## rhombohedral Sb3 Se8 V1 (R-3m)
HSE06+D3(BJ) results
remark: doubtful: it includes the strain energy of another functional's geometry
ΔH<sub>f</sub>: -0.36 eV/atom

## orthorhombic magnesium indium telluride (Ama2)
PBEsol results
ΔH<sub>f</sub>: -0.42 eV/atom

## monoclinic Hg3 S1 Se2 (Cc)
HSE06 results
remark: doubtful: it includes the strain energy of another functional's geometry
ΔH<sub>f</sub>: -0.29 eV/atom

## triclinic O9 S2 U1 (P-1)
HSE06 results
remark: doubtful: it includes the strain energy of another functional's geometry
ΔH<sub>f</sub>: -1.97 eV/atom

## tetragonal Cu2 V1 (I4/mmm)
PET-OMat-S (machine-learned potential) results
ΔH<sub>f</sub>: 0.09 eV/atom

## monoclinic Hg2 S6 Se1 Zn5 (Cm)
r2SCAN results
ΔH<sub>f</sub>: -0.75 eV/atom

## MnBe5Te6 (Cm)
HSE06 results
ΔH<sub>f</sub>: -0.50 eV/atom

## tetragonal La2 Sn2 Sr1 (P4/mbm)
r2SCAN results
ΔH<sub>f</sub>: -0.78 eV/atom

## monoclinic Ba1 La1 O3 Sr1 (C2/c)
MACE-MPA-0 (machine-learned potential) results
ΔH<sub>f</sub>: -2.79 eV/atom

## rhombohedral Co3 Sn4 (R-3m)
PBEsol results
ΔH<sub>f</sub>: -0.06 eV/atom

## Mg3PdAl3Ge2 (P-62m)
r2SCAN results
ΔH<sub>f</sub>: -0.39 eV/atom

## rhombohedral Ga1 O3 Sc1 (R3c)
MACE-MPA-0 (machine-learned potential) results
ΔH<sub>f</sub>: -2.80 eV/atom

## orthorhombic Ag3 Ca3 Pd1 Sr1 (Pmm2)
MACE-MPA-0 (machine-learned potential) results
ΔH<sub>f</sub>: -0.39 eV/atom

## Hf3ZrS4Te4 (Pm)
PET-MAD-S 1.6 (machine-learned potential) results
remark: doubtful: it includes the strain energy of another functional's geometry
ΔH<sub>f</sub>: -1.42 eV/atom

## Zr3Ti2NbSn2Pb (Amm2)
LAK results
remark: doubtful: it includes the strain energy of another functional's geometry
ΔH<sub>f</sub>: -0.24 eV/atom

## IrNi3Cu2 (P-3m1)
HSE06 results
remark: doubtful
ΔH<sub>f</sub>: -0.03 eV/atom

## orthorhombic Cu1 Lu1 Pb1 Se3 (Cmcm)
r2SCAN results
ΔH<sub>f</sub>: -1.15 eV/atom

## hexagonal Fe2 Ga3 Pt1 U3 (P-6)
PBEsol results
remark: doubtful
ΔH<sub>f</sub>: -0.31 eV/atom

## triclinic K5 Rb3 Se8 Th2 (P1)
r2SCAN results
ΔH<sub>f</sub>: -1.61 eV/atom

## Ba5Se4Te (Immm)
MACE-MPA-0 (machine-learned potential) results
ΔH<sub>f</sub>: -1.99 eV/atom

## monoclinic Ag6 Cs1 Rb1 S2 Te2 (Cm)
PBEsol results
ΔH<sub>f</sub>: -0.34 eV/atom

## monoclinic Co1 Ni1 Te4 (C2/m)
PBEsol results
remark: doubtful
ΔH<sub>f</sub>: -0.26 eV/atom

## rhombohedral strontium hexafluorotitanate (R-3m)
HSE06 results
ΔH<sub>f</sub>: -3.80 eV/atom

## monoclinic S4 Sb1 V1 (C2/m)
PET-OMat-S (machine-learned potential) results
remark: doubtful: it includes the strain energy of another functional's geometry
ΔH<sub>f</sub>: -0.45 eV/atom

## monoclinic Cr2 Nb1 S6 (C2/m)
r²SCAN+rVV10 results
ΔH<sub>f</sub>: -0.99 eV/atom

## cubic Hf1 Mn4 Ru4 Ti4 Zr3 (P-43m)
MACE-MPA-0 (machine-learned potential) results
ΔH<sub>f</sub>: -0.42 eV/atom

## tetragonal Al4 Ge2 Ni1 Sc2 (I4/mmm)
LDA results
remark: doubtful: it includes the strain energy of another functional's geometry
ΔH<sub>f</sub>: -0.64 eV/atom

## tetragonal Al2 Co1 Cu1 Ru2 (P4/mmm)
HSE06 results
remark: doubtful: it includes the strain energy of another functional's geometry
ΔH<sub>f</sub>: -0.20 eV/atom

## trigonal Ba2 Mg1 Sn6 (P-3m1)
vdW-DF results
remark: doubtful: it includes the strain energy of another functional's geometry
ΔH<sub>f</sub>: -0.42 eV/atom

## monoclinic Pt4 S5 Te3 (Pm)
LDA results
remark: doubtful: it includes the strain energy of another functional's geometry
ΔH<sub>f</sub>: -0.44 eV/atom

## orthorhombic Pd3 Se1 (Cmcm)
r²SCAN+SOC results
remark: doubtful: it includes the strain energy of another functional's geometry
ΔH<sub>f</sub>: -0.19 eV/atom

## rhombohedral Hf1 S6 V1 Zr1 (R3), ultrathin sheet, number of layers: 1
rVV10 results
ΔH<sub>f</sub>: -1.31 eV/atom